DFT results

DFT-LDA gives the (100) face of orthorhombic MgSiN2 (5.3 Å thick) an electron affinity χ of 2.8 eV.